First-principles data

| Formula | Space group | Case | Theory | Remark | E$_{form}$ [eV] |
|---|---|---|---|---|---|
| InGa4PSb4 | R3m | neutral Ga interstitial, 30-atom cell, from the pure elements | HSE06 | doubtful: it includes the strain energy of another functional's geometry | 1.90 |
| CaAgZn4 | F-43m | neutral Ca-on-Ag antisite, 24-atom cell, from the pure elements | r²SCAN | doubtful | -0.45 |
| ordered In$_{0.375}$Ga$_{0.625}$P | Amm2, no. 38 | neutral Ga-site vacancy (site 2 of 3), 32-atom supercell, elemental reference states | AM05 | doubtful: it includes the strain energy of another functional's geometry | 4.10 |
| ordered PtSe$_{1.8}$Te$_{0.2}$ | P1, no. 1 | neutral Se-site vacancy (site 2 of 9), 30-atom supercell, elemental reference states | MACE-MPA-0 (machine-learned potential) | doubtful: it includes the strain energy of another functional's geometry | 1.48 |
| monazite EuPO$_4$ | - | neutral Eu self-interstitial, 24-atom supercell, elemental reference states | PBEsol | - | -2.58 |
| Mg5Ag2Zn | Pbam | neutral Mg vacancy (next to 4 Ag, 8 Mg and 2 Zn), 32-atom cell, from the pure elements | r2SCAN+rVV10 | - | 0.54 |
| Rh$_4$CuAl$_3$ | R-3m, no. 166 | neutral Al-site vacancy (8-fold site), 32-atom supercell, elemental reference states | PET-OMat-S (machine-learned potential) | - | 3.71 |
| La$_8$Si$_5$As | I-4, no. 82 | neutral As on the Si site (site 1 of 2), 28-atom supercell, elemental reference states | PET-OMat-S (machine-learned potential) | - | -1.63 |
| LaRhSn$_5$ | P4/mmm, no. 123 | neutral Rh on the La site, 28-atom supercell, elemental reference states | PET-MAD-S 1.6 (machine-learned potential) | - | 2.41 |
| Ge2SbSe3 | P-1 | neutral Se vacancy (next to 3 Ge), 36-atom cell, from the pure elements | LDA | doubtful: it includes the strain energy of another functional's geometry | 1.63 |
| YPt$_9$Ga$_2$ | P4/mmm, no. 123 | neutral Pt-site vacancy (site 1 of 4), 24-atom supercell, elemental reference states | PBEsol | - | 1.70 |
| SnSi8C | P1 | neutral Sn interstitial, 30-atom cell, from the pure elements | LDA | doubtful: it includes the strain energy of another functional's geometry | 1.50 |
| PbCl2 | Fm-3m | neutral Cl interstitial, 24-atom cell, Pb-rich | HSE06 | doubtful: it includes the strain energy of another functional's geometry | 3.06 |
| YIrBi | P31m | neutral Y interstitial, 27-atom cell, from the pure elements | HSE06 | doubtful: it includes the strain energy of another functional's geometry | 2.20 |
| ScZn$_2$Ge | P4/mmm, no. 123 | neutral Zn on the Sc site, 32-atom supercell, elemental reference states | PET-OMat-S (machine-learned potential) | - | 2.76 |
| Rh$_3$Zn | I4/mmm, no. 139 | neutral Zn-site vacancy, supercell of 32 atoms, under zinc-rich conditions | r²SCAN | - | 2.54 |
| La$_8$Ge$_5$Sb | I-4, no. 82 | neutral La-site vacancy (3-fold site), 28-atom supercell, elemental reference states | MS2 | doubtful: it includes the strain energy of another functional's geometry | 3.08 |
| BaPd$_2$Ga | Pmmn, no. 59 | neutral Pd-site vacancy, 32-atom supercell, elemental reference states | PET-OMat-S (machine-learned potential) | - | 1.22 |
| HfTa$_4$Nb$_2$C$_7$ | P-1, no. 2 | neutral interstitial H, 28-atom supercell, elemental reference states | PBEsol | - | 1.57 |
| TiPt$_4$Se$_{10}$ | P-3m1, no. 164 | neutral Se on the Pt site (site 2 of 2), 45-atom supercell, elemental reference states | HSE06+D3(BJ) | doubtful: it includes the strain energy of another functional's geometry | 2.05 |
| ScIn$_2$GaO$_6$ | Cm, no. 8 | neutral Ga on the In site (site 1 of 2), 30-atom supercell, elemental reference states | PBEsol | - | -0.86 |
| Zr$_2$Sn$_3$S$_5$Se$_5$ | P3m1, no. 156 | neutral Zr-site vacancy (next to 3 S and 3 Se), 45-atom supercell, elemental reference states | PET-MAD-S 1.6+D3(BJ) (machine-learned potential) | - | 6.98 |
| WPd6Zn | P4/mmm | neutral W vacancy, 32-atom cell, from the pure elements | HSE06 | doubtful: it includes the strain energy of another functional's geometry | 1.10 |
| rock-salt PbPo | - | neutral Pb-site vacancy, supercell of 32 atoms, under polonium-rich conditions | LDA | - | 1.32 |
| Zr$_2$CoAl$_8$ | P4/mmm, no. 123 | neutral Zr self-interstitial, 33-atom supercell, elemental reference states | MS-PBEl | doubtful: it includes the strain energy of another functional's geometry | 1.67 |
| Pt$_5$Ag$_3$ | Cmmm, no. 65 | neutral Pt on the Ag site (next to 4 Ag and 8 Pt), supercell of 32 atoms, under platinum-rich conditions | BEEF-vdW | doubtful: it includes the strain energy of another functional's geometry | 0.00 |
| In3Ga5As8 | Pm | neutral In vacancy (site 1 of 3), 32-atom cell, from the pure elements | PBEsol | doubtful | 2.86 |
| TlGeVCl$_6$ | P312, no. 149 | neutral vanadium self-interstitial, 27-atom supercell, elemental reference states | r2SCAN+rVV10 | doubtful: it includes the strain energy of another functional's geometry | -1.71 |
| TiMo6Al | C2/m | neutral Mo vacancy (next to 2 Al, 4 Mo and 2 Ti), 24-atom cell, from the pure elements | LDA | doubtful: it includes the strain energy of another functional's geometry | 3.17 |
| SnPt$_3$Se$_8$ | C2/m, no. 12 | neutral interstitial F, 24-atom supercell, elemental reference states | rVV10 | doubtful: it relaxed to a cell whose proportions differ from the given one's by over 8% | -1.32 |
| Zr10NiSnSb4 | C2 | neutral Ni-on-Zr antisite (6-fold site), 32-atom cell, from the pure elements | PBEsol | - | 1.36 |
| Sc$_6$PTe$_3$Se$_2$ | C2/m, no. 12 | neutral Te-site vacancy (site 1 of 2), 36-atom supercell, elemental reference states | r²SCAN | - | 3.69 |